Calculated properties

r2SCAN with HSE06 band edges run on β-gallium oxide, Re incorporated on the Ga sublattice, at the 4i position with 6 O nearest neighbours at 2.00 Å on average (remark: spin-orbit coupling matters here, and is left out; less sure for a partly filled d or f shell; an unsure finite-size correction; the host's gap may be too narrow) finished: (3+/2+) charge transition level above the VBM = 1.16 eV, (3+/2+) charge transition level below the CBM = 3.04 eV
r²SCAN run on amorphous 4:1:1 indium-gallium-zinc oxide, In atom (bonded to 6 O at 2.05 to 2.38 Å), melt-quench model no. 4, without defects (remark: such values missed their lab check, which had only other elements; a learned potential made the glass; the sign means little, as η is near 1) finished: ¹¹⁵In nuclear quadrupole coupling constant (C_Q) = -151 MHz, quadrupolar asymmetry = 0.99